DFT results

We ran MACE-MPA-0 (machine-learned potential) on TaNbSi [No. 156] and found that its bulk elastic modulus is 149 GPa. When a (11-20) slab of Mg2CdZnO4 [No. 156] (4.9 Å film) is calculated with LDA, the EA is 4.1 eV. When V2Fe2BiSb [No. 115] is calculated with r2SCAN, the bulk elastic modulus is 164 GPa. We ran PW91 on Si substituting for P in cristobalite-type BPO4 [I-4] (1 in 5) and found that its calculated maximum gap around the Fermi energy is 7.532 eV and its calculated energy gap between occupied and unoccupied states is 0.000 eV. We ran r2SCAN on a (11-20) slab of InAl2P2As [No. 156] (10.0 Å film) and found that its E_vac − E_VBM is 5.7 eV. We ran r2SCAN on a (0001) slab of tantalum digermanide (TaGe2) [No. 180] (6.8 Å film) and found that its WF is 4.4 eV. When Ba2ZrPbO6 [No. 225] is calculated with PBE (remark: doubtful: it includes the strain energy of another functional's geometry), the heat of formation is -2.5 eV atom⁻¹. We ran HSE06+D3(BJ) on a (111) slab of Cs2GeI6 [No. 225] (6.5 Å film) and found that its calculated lowest direct bandgap is 0.631 eV.